Computed values

[r²SCAN+rVV10] polar orthorhombic (Pca21) HfO2 with Zr on 25% of the cation sites, with the dopants filling adjacent cation planes in turn, normal to the polar phase's b axis, stress-free, Hf24Zr8O64 cell, uniform polarization reversal through the tetragonal structure (remark: not checked against measurements): polarization switching barrier = 73.8 meV per formula unit, energy of the polarization-reversed state with respect to the starting state, for a fixed dopant arrangement = -0.1 meV per formula unit, spontaneous polarization Ps (half the switched charge along c) = 53.8 μC/cm2
[r²SCAN+rVV10] B-doped polar orthorhombic ZrO₂ (Pca2₁) with B on 6.25% of cation sites and charge-compensating vacancies on 1.56% of O sites, zero stress, single Zr₃₀B₂O₆₃ SQS, homogeneous polarization switching via Pbcm, O ions crossing the cation planes (remark: not checked against measurements): polarization switching barrier = 106.0 meV per formula unit, energy of the polarization-reversed state with respect to the starting state, for a fixed dopant arrangement = 13.2 meV per formula unit, spontaneous polarization Ps (half the switched charge along c) = 62.5 μC/cm2
[LDA] wurtzite AlN with B on 12.5% of the cation sites and Y on 12.5% of the cation sites, stress-free, one quasi-random Al36B6Y6N48 cell, uniform polarization reversal through the layered hexagonal structure (remark: not checked against measurements): polarization switching barrier = 259.5 meV per formula unit, energy of the polarization-reversed state with respect to the starting state, for a fixed dopant arrangement = -11.9 meV per formula unit
[LDA] Sc-doped polar orthorhombic HfO₂ (Pca2₁) with Sc on 12.5% of cation sites and charge-compensating vacancies on 3.12% of O sites, all stresses relaxed to zero, one SQS model Hf₂₈Sc₄O₆₂, homogeneous (not domain-wall) switching with polar and spacer layers swapped (remark: not checked against measurements): polarization switching barrier = 58.2 meV per formula unit, energy of the polarization-reversed state with respect to the starting state, for a fixed dopant arrangement = 31.4 meV per formula unit, spontaneous polarization Ps (half the switched charge along c) = 47.4 μC/cm2
[r²SCAN+rVV10] Ce-substituted Pca2₁ Hf₀.₅Zr₀.₅O₂, 6.25% of cation sites, (111) layer under equibiaxial strain of -3%, one Hf₁₅Zr₁₅Ce₂O₆₄ special quasi-random cell, domain-wall-free polarization reversal through the tetragonal phase (remark: not checked against measurements): polarization switching barrier = 40.4 meV per formula unit, energy of the polarization-reversed state with respect to the starting state, for a fixed dopant arrangement = 11.9 meV per formula unit, spontaneous polarization Ps (half the switched charge along c) = 57.4 μC/cm2, spontaneous polarization Ps perpendicular to the film plane = 34.7 μC/cm2
[r²SCAN+rVV10] lutetium-doped wurtzite AlN (33.3% of cation sites), Al₃₂Lu₁₆N₄₈ SQS (one configuration), (0001) film strained biaxially by -1%, homogeneous +P to -P or reverse switching through the layered hexagonal structure (remark: not checked against measurements): polarization switching barrier = 384.9 meV per formula unit, energy of the polarization-reversed state with respect to the starting state, for a fixed dopant arrangement = 2.3 meV per formula unit, spontaneous polarization Ps (half the switched charge along c) = 115.1 μC/cm2
[HSE06 on r²SCAN+rVV10 geometries] Ca-doped polar orthorhombic HfO₂ (Pca2₁) with Ca on 6.25% of cation sites and charge-compensating vacancies on 3.12% of O sites, zero stress, single Hf₃₀Ca₂O₆₂ SQS, homogeneous polarization switching via Pbcm, O ions crossing the cation planes (remark: not checked against measurements): polarization switching barrier = 178.7 meV per formula unit
[HSE06 on r²SCAN+rVV10 geometries] polar orthorhombic (Pca21) HfO2 with La on 6.25% of the cation sites and compensating vacancies on 1.56% of the O sites, with the dopants filling adjacent cation planes in turn, normal to the polar phase's c axis, stress-free, Hf30La2O63 cell, uniform polarization reversal with the polar and spacer layers swapping roles (remark: not checked against measurements; may be too low, as this method's own top may lie elsewhere): polarization switching barrier = 40.4 meV per formula unit
[PBEsol] Ti-substituted Pca2₁ HfO₂, 6.25% of cation sites, zero stress, single Hf₃₀Ti₂O₆₄ SQS, homogeneous polarization switching via Pbcm, O ions crossing the cation planes (remark: not checked against measurements): polarization switching barrier = 153.3 meV per formula unit, energy of the polarization-reversed state with respect to the starting state, for a fixed dopant arrangement = 0.1 meV per formula unit, spontaneous polarization Ps (half the switched charge along c) = 68.3 μC/cm2
[r²SCAN+rVV10] polar orthorhombic (Pca21) ZrO2 with Sm on 6.25% of the cation sites and compensating vacancies on 1.56% of the O sites, stress-free, one quasi-random Zr30Sm2O63 cell, uniform polarization reversal with the polar and spacer layers swapping roles (remark: not checked against measurements): polarization switching barrier = 33.4 meV per formula unit, energy of the polarization-reversed state with respect to the starting state, for a fixed dopant arrangement = 19.8 meV per formula unit, spontaneous polarization Ps (half the switched charge along c) = 46.7 μC/cm2
[LDA] polar orthorhombic (Pca21) ZrO2 with Ti on 9.38% of the cation sites, stress-free, one quasi-random Zr29Ti3O64 cell, lowest unconstrained path found for polarization reversal in 32 formula units (remark: not checked against measurements): polarization switching barrier = 21.6 meV per formula unit
[PBEsol] wurtzite Al0.67Sc0.33N with Y on 8.33% of the cation sites, (0001) film at +1% biaxial strain, one quasi-random Al28Sc16Y4N48 cell, lowest unconstrained path found for polarization reversal in 48 formula units (remark: not checked against measurements): polarization switching barrier = 47.9 meV per formula unit
[r²SCAN+rVV10] yttrium-doped wurtzite GaN (33.3% of cation sites), (0001) film, biaxial strain ε = -3%, one Ga₃₂Y₁₆N₄₈ quasirandom cell, lowest-lying unconstrained +P to −P path found, 48 f.u. (remark: not checked against measurements): polarization switching barrier = 51.3 meV per formula unit
[LDA] indium-doped wurtzite AlN (16.7% of cation sites), zero stress, single Al₄₀In₈N₄₈ SQS, homogeneous polarization switching via the nonpolar h-BN-like phase (remark: not checked against measurements): polarization switching barrier = 283.1 meV per formula unit, energy of the polarization-reversed state with respect to the starting state, for a fixed dopant arrangement = 0.2 meV per formula unit, spontaneous polarization Ps (half the switched charge along c) = 132.1 μC/cm2
[r2SCAN] wurtzite AlN with Sc on 50% of the cation sites, (0001) film at -2% biaxial strain, one quasi-random Al24Sc24N48 cell, uniform polarization reversal through the layered hexagonal structure (remark: not checked against measurements): polarization switching barrier = 213.3 meV per formula unit, energy of the polarization-reversed state with respect to the starting state, for a fixed dopant arrangement = 2.5 meV per formula unit
[LDA] Y-doped polar orthorhombic HfO₂ (Pca2₁) with Y on 12.5% of cation sites and charge-compensating vacancies on 3.12% of O sites, zero stress, single Hf₂₈Y₄O₆₂ SQS, homogeneous polarization switching via Pbcm, O ions crossing the cation planes (remark: not checked against measurements): polarization switching barrier = 177.4 meV per formula unit, energy of the polarization-reversed state with respect to the starting state, for a fixed dopant arrangement = 20.1 meV per formula unit, spontaneous polarization Ps (half the switched charge along c) = 70.9 μC/cm2
[r²SCAN+rVV10] orthorhombic Pca2₁ HfO₂, (111) thin film, +3% biaxial misfit strain, collective polarization reversal passing through the tetragonal structure (remark: not checked against measurements; the tetragonal structure is no minimum here, so the path may pass by others): polarization switching barrier = 52.9 meV per formula unit, spontaneous polarization Ps (half the switched charge along c) = 44.3 μC/cm2, spontaneous polarization Ps perpendicular to the film plane = 25.0 μC/cm2
[HSE06 on r²SCAN+rVV10 geometries] wurtzite AlN with Ca on 8.33% of the cation sites and Si on 8.33% of the cation sites, (0001) film at +2% biaxial strain, one quasi-random Al40Ca4Si4N48 cell, lowest unconstrained path found for polarization reversal in 48 formula units (remark: not checked against measurements): polarization switching barrier = 70.7 meV per formula unit
[r²SCAN+rVV10] yttrium- and germanium-doped Pca2_1 ZrO₂ with the two dopants on 6.25% and 3.12% of the cation sites respectively and 1.56% of the O sites vacant for charge compensation, all stresses relaxed to zero, one SQS model Zr₂₉Y₂GeO₆₃, homogeneous (not domain-wall) switching with polar and spacer layers swapped (remark: not checked against measurements): polarization switching barrier = 30.7 meV per formula unit, energy of the polarization-reversed state with respect to the starting state, for a fixed dopant arrangement = 22.7 meV per formula unit, spontaneous polarization Ps (half the switched charge along c) = 45.1 μC/cm2
[r2SCAN] polar orthorhombic HfO₂ (space group Pca2_1) with 12.5% of the cations replaced by Al and 6.25% of the anions replaced by F, zero stress, single Hf₂₈Al₄O₆₀F₄ SQS, homogeneous polarization switching via Pbcm, O ions crossing the cation planes (remark: not checked against measurements; a more distorted form of the stress-free polar phase is lower): polarization switching barrier = 170.9 meV per formula unit, energy of the polarization-reversed state with respect to the starting state, for a fixed dopant arrangement = 6.4 meV per formula unit, spontaneous polarization Ps (half the switched charge along c) = 84.3 μC/cm2
[LDA] wurtzite GaN with Mg on 16.7% of the cation sites and Zr on 16.7% of the cation sites, stress-free, one quasi-random Ga32Mg8Zr8N48 cell, uniform polarization reversal through the layered hexagonal structure (remark: not checked against measurements): polarization switching barrier = 215.2 meV per formula unit, energy of the polarization-reversed state with respect to the starting state, for a fixed dopant arrangement = -1.8 meV per formula unit, spontaneous polarization Ps (half the switched charge along c) = 120.6 μC/cm2
[r²SCAN+rVV10] orthorhombic Pca2₁ ZrO₂, +1% biaxially strained (111) film, homogeneous polarization reversal, O ions traversing the metal planes, Pbcm path (remark: not checked against measurements): polarization switching barrier = 141.1 meV per formula unit, spontaneous polarization Ps (half the switched charge along c) = 68.1 μC/cm2, spontaneous polarization Ps perpendicular to the film plane = 39.3 μC/cm2
[PBEsol] Ni-doped polar orthorhombic ZrO₂ (Pca2₁) with Ni on 3.12% of cation sites and charge-compensating vacancies on 1.56% of O sites, zero external stress, single Zr₃₁NiO₆₃ SQS cell, lowest-lying free (unconstrained) switching path found, 32-f.u. cell (remark: not checked against measurements; its saddle is one of uniform reversal): polarization switching barrier = 31.8 meV per formula unit
[r²SCAN+rVV10] polar orthorhombic (Pca21) HfO2 with Ca on 3.12% of the cation sites and compensating vacancies on 1.56% of the O sites, (111) film at -2% biaxial strain, one quasi-random Hf31CaO63 cell, uniform polarization reversal with the polar and spacer layers swapping roles (remark: not checked against measurements): polarization switching barrier = 64.4 meV per formula unit, energy of the polarization-reversed state with respect to the starting state, for a fixed dopant arrangement = 28.3 meV per formula unit, spontaneous polarization Ps (half the switched charge along c) = 53.7 μC/cm2, spontaneous polarization Ps perpendicular to the film plane = 32.0 μC/cm2